First-principles data

crystal; space group; system; theory; remark; result
In3Al3As5Sb; Cm; neutral Al vacancy defect (site 2 of 3), pure-element reservoirs, 36-atom supercell; MACE-MPA-0 (machine-learned potential); -; formation energy 1.86 eV
Zr4WC5; R-3m; -; DFT (PBEsol); -; "lattice constant a 3.247 Å; lattice constant c 39.83 Å"
Se2S; P1; -; DFT-LDA; doubtful: the cell and its end members may not have kept one structure; energy of mixing from Se and S in the P3221 structure 25.92 meV/atom
rutile germanium oxide(110) slab; P42/mnm; 6.3 Å thick film; DFT (PBEsol); -; surface energy 0.83 J/m²
TaWS4; P-6m2; neutral W vacancy defect, 24-atom supercell; DFT (PBE); -; density of states within about 0.4 eV of the Fermi level 0.625 states/eV per atom
InGaAl2Se6; R3; neutral In self-interstitial, pure-element reservoirs, 30-atom supercell; DFT-LDA; doubtful; formation energy 1.34 eV
copper thiochromite (CuCr2S4); I41/amd; Li atom occupying a Cu lattice site, 1 of 4 replaced; DFT (PBE); -; "lattice constant a 6.985 Å; lattice constant c 9.883 Å; mean distance from the doped site to its 4 nearest neighbours 2.331 Å; change in volume per atom 0.961 %"
NiWO4; P2/c; (001) surface, 7.4 Å film; PET-OMat-S (machine-learned potential); -; surface energy 1.37 J/m²